DFT results

formula & symmetry & case & method & remark & work function Φ [eV] \\
\hline
Ru2NiCuAl4(100) slab & I4mm & 6.0-Å-thick slab & DFT (r2SCAN) & - & 4.79 \\
SrZn2AlSi & I4mm & (100) surface, 8.5 Å film & SG4 & - & 3.48 \\
TaNbWRu(110) slab & F-43m & 6.7-Å-thick slab & WC & - & 4.35 \\
Ta4Pt & I4/m & (100) surface, 7.1 Å film & DFT (PBEsol) & - & 3.78 \\
SrCa2Au3(101) slab & P4/mmm & 6.9-Å-thick slab & DFT (r2SCAN) & - & 3.09 \\
YIr2P2 & - & slab cut parallel to the (100) plane, ca. 8 Å thick, in the ordered crystal's own setting, outermost Ir sites occupied by Pt & DFT (PBEsol) & - & 4.41 \\
Au3GeSb(010) slab & P-1 & 18.7-Å-thick slab & DFT (PBEsol) & - & 4.65 \\
TaCo4Al3(100) slab & I4/mmm & 6.1-Å-thick slab & hybrid DFT (HSE06) & doubtful & 4.62 \\
NbMoSe4 & C2/m & ultrathin sheet, 1-layer-thick film & DFT (LDA) & - & 5.78 \\
Nb2V2C3(001) slab & C2/m & 14.9-Å-thick slab & DFT (r2SCAN) & - & 3.77 \\
Pt4S2Se3Te3 & - & point defect Bi_Te (site 1 of 3) in a sheet, 1-in-6 replacement & vdW-DF-cx & doubtful & 4.60 \\
TaCo3 & I4/mmm & (100) surface, 7.2 Å film & HISS & - & 4.24 \\
BaSrMg2Bi4 & I4mm & (100) surface, 9.3 Å film & DFT (r2SCAN) & doubtful & 3.57 \\
ScNiP(001) slab & Pnma & 7.0-Å-thick slab & DFT (r2SCAN) & - & 2.88 \\
NiAl4(110) slab & I4/mmm & 5.9-Å-thick slab & DFT (r2SCAN) & - & 4.53 \\
W2CoNi(010) slab & C2/m & 6.9-Å-thick slab & DFT (PBEsol) & doubtful & 4.24 \\
HfTaS3Se & - & point defect Fe_Ta in a sheet, 1-in-6 replacement & r2SCAN+rVV10 & doubtful & 5.29 \\
LaTlI & - & neutral point defect I_Tl in a sheet, supercell size: 24 atoms & DFT (r2SCAN) & doubtful & 4.08 \\
Pd2B(110) slab & Pnnm & 3.5-Å-thick slab & hybrid DFT (HSE06) & - & 4.50 \\
CaIr2O6(10-11) slab & P-31m & 13.2-Å-thick slab & MVS & doubtful & 5.65 \\
WIr5Al4(110) slab & P4/mmm & 8.2-Å-thick slab & rev-vdW-DF2 & - & 5.26 \\
MoNi2Si3(11-20) slab & R3m & 7.5-Å-thick slab & DFT (r2SCAN) & - & 4.70 \\
NiS2(100) slab & Pnnm & 4.5-Å-thick slab & r2SCAN+rVV10 & - & 5.00 \\
Bi2InSbTe6 & - & (010) film, about 10 Å thick (on the ordered crystal's own axes), with Ga for the outermost Sb & HISS & - & 4.39 \\
Ba2SrCa & F-43m & (110) surface, 16.6 Å film & hybrid DFT (HSE06) & - & 2.54 \\
GeRhTe3 & - & neutral point defect Rh_Te in a sheet, supercell size: 30 atoms & vdW-DF-C09 & doubtful: a missing or small moment may come from starting with too little spin, or none & 4.95 \\
Hf2ZnC & - & slab cut parallel to the (10-10) plane, ca. 8 Å thick, in the ordered crystal's own setting, outermost Zn sites occupied by Sn & hybrid DFT (HSE06) & - & 3.95 \\
TiSSe & - & ultrathin sheet & DFT (r2SCAN) & - & 5.53 \\
Hf4NbC2N3(010) slab & Cm & 9.0-Å-thick slab & HSE12s & - & 2.41 \\
LaIrAl3(100) slab & I4mm & 4.3-Å-thick slab & hybrid DFT (HSE06) & - & 3.02 \\
MoRu2Al(110) slab & P4/mmm & 4.2-Å-thick slab & DFT (PBEsol) & - & 4.83 \\
FeCo5Ni2(100) slab & I4/mmm & 8.7-Å-thick slab & r2SCAN+rVV10 & - & 4.56 \\